At the DFT-r2SCAN level, the Ru-doped Σ11(113)[1-10] symmetric tilt grain boundary in bcc Mo (1.01 solute atoms/nm²) (remark: this method missed its lab check) shows a segregation energy from its most stable site in bulk Mo (negative if bound) (most stable site) of -1.11 eV.